BiSbTe3, sheet
functional: PBE+D3(BJ)
conduction band minimum below the vacuum level: 4.23 eV

ZrS2, sheet
functional: GGA-PBE
conduction band minimum below the vacuum level: 5.26 eV